DFT results

Task: estimate the r²SCAN result for AlF₆Pu in No. 225.
Answer: net magnetic moment 0.6 μB/atom